First-principles data

Crystal & System & Method & Remark & E$_b$ (positive if bound) vs. interstitial F 6.3 Å into amorphous InGaZnO$_4$, E$_F$ at the valence band maximum of amorphous InGaZnO$_4$ [eV] & E$_{bind}$ (> 0 if bound) relative to interstitial F 6.3 Å into amorphous InGaZnO$_4$, E$_F$ at mid-gap (a-InGaZnO$_4$) [eV] \\
\hline
near-interface N_O plus F in an a-Al$_2$O$_3$/a-InGaZnO$_4$ stack & 0.2 Å into the amorphous InGaZnO4 from interface 1 & r²SCAN & one site in one model; includes a wider rearrangement of the stack; its depth differs with its charge; not checked against measurements & 1.42 & 1.42 \\